{"compound": "monoclinic C6H6Cl2FeN2S2", "space_group": "C2/c, no. 15", "method": "r2SCAN+rVV10", "Pugh's ratio B/G": 2.77, "P-wave velocity VP [km s⁻¹]": 3.67, "vt [km s⁻¹]": 1.81, "Debye sound velocity vD [km s⁻¹]": 2.04, "Debye temperature θD [K]": 263, "minimum lattice thermal conductivity [W/(m·K)]": 0.76}